First-principles data

Compound & Space group & Method & Largest local moment [Bohr magnetons] & Spontaneous magnetization [T] & Fermi-level spin polarization magnitude [%] & Energetic preference for ferromagnetism over the lowest-lying alternative ordering [meV per magnetic atom] \\
\hline
TiNb3S6 & P6322 & LDA & 0.62 & 0.07 & 98 & 12 \\
Np1 Sn2 & Cmmm & r²SCAN & 3.76 & 0.00 & 0.0 & -42 \\
NaCl-type CeN & - & r2SCAN+rVV10 & 0.56 & 0.24 & 64 & 5.5 \\
Lu2ThZrSb2 & P2221 & r2SCAN+rVV10 & 0.65 & 0.00 & 0.0 & -26.8 \\